DFT results

r²SCAN+U predicts that Rb2InNpCl6 (space group P21/c) has a number of electrons in occupied 5f states per Np atom of 4.2, a Np 5f-band center vs. VBM (occupied states) of -0.39 eV, a number of electrons in occupied 3p states per Cl atom of 5.5 and a Cl 3p-band center vs. VBM (occupied states) of -3.24 eV.
r²SCAN gives Mg$_{4}$CoZn (space group I4/mcm, #140) an average volume of magnesium atoms by Bader partitioning of 9.3 Å3, an average volume of cobalt atoms by Bader partitioning of 39.5 Å3 and an average volume of zinc atoms by Bader partitioning of 35.1 Å3.
r²SCAN predicts that melilite-type La$_{2}$Be$_{2}$GeO$_{7}$ has a CBM effective mass of 0.59 mₑ.
r²SCAN+U predicts that Li$_{2}$FeP$_{2}$O$_{7}$ (space group P2$_{1}$, #4) has a nearest-neighbour P–O distance of 1.51 Å, a nearest-neighbour Li–O distance of 1.90 Å and a nearest-neighbour Fe–O distance of 2.04 Å.
r²SCAN predicts that PrZn$_{3}$P$_{3}$ (space group P6$_{3}$/mmc, #194) has a CBM effective mass of 0.45 mₑ.
r²SCAN predicts that YGa$_{5}$Al (space group P4/mmm, #123) has a heat of formation of -0.25 eV atom⁻¹.
r²SCAN gives TiW$_{2}$ (space group I4/mmm, #139) an average volume per atom of 15.9 Å3/atom.
r²SCAN predicts that TbNiGe (space group Pnma) has a magnitude of e²qQ/h at the Ge site of 30.4 MHz and a highest-frequency Ge NQR line of 5.03 MHz.
r²SCAN+rVV10 gives Ba$_{2}$ZnSbN (space group P2$_{1}$/m, #11) an electron DOS effective mass of 2.3 mₑ, a CB effective density of states at room temperature of 8.6e+19 per cm³, a ΔE to next CB of 0.00 eV, a hole mass of 0.28 mₑ, a valence-band density-of-states effective mass of 0.82 mₑ and a hole effective density of states (Nv) at room temperature of 1.9e+19 per cm³.
Measurements on WSe2 (P63/mmc) find a band gap of 1.2 eV (indirect). HSE06 predicts that WSe2 (space group C2/m) has a computed E$_{gap}$ of 0.00 eV.
r²SCAN+rVV10 predicts that Y$_{3}$GaS (space group Cmcm, #63) has a N_4d(E$_{F}$) of Y in states/(eV·Y atom) of 0.75, a N_4s(E$_{F}$) of Ga in states/(eV·Ga atom) of 0.022, a N_4p(E$_{F}$) of Ga in states/(eV·Ga atom) of 0.28 and a N_3p(E$_{F}$) of S in states/(eV·S atom) of 0.029.
r²SCAN+rVV10 predicts that Fr2RbAlCl6 (space group Fm-3m) has a highest-frequency Cl NQR line of 9.70 MHz.
r²SCAN predicts that BaSn$_{2}$O$_{3}$ (space group Imma, #74) has a shear modulus of 8.7 GPa, a Young's modulus E of 24.3 GPa, a ν of 0.39, a mass per unit volume of 5.44 g/cm^3, a bulk modulus of 30.9 GPa and a universal anisotropy index (5G_V/G$_{R}$ + K$_{V}$/K$_{R}$ − 6) of 8.6.
r²SCAN+U predicts that NaCoRhF$_{6}$ (space group P312, #149) has a width of the fully spin-polarized energy window below the VBM of 0.03 eV and a fully spin-polarised energy range at the bottom of the conduction band of 0.00 eV.
r²SCAN predicts that ScAu$_{2}$Sb (space group P4/mmm, #123) has a ⟨q$_{Bader}$⟩(Sc) of 1.59 e, a ⟨q$_{Bader}$⟩(Au) of -0.62 e and a ⟨q$_{Bader}$⟩(Sb) of -0.36 e.
r²SCAN+rVV10 shifted to the HSE06 gap gives C$_{8}$H$_{14}$ClNO (space group P2$_{1}$, #4) a refractive index n$_{b}$ at 589 nm of 1.58, a refractive index (589 nm, 51° from c) of 1.76 and a refractive index at 589 nm in a direction 35° from the a axis of 1.82.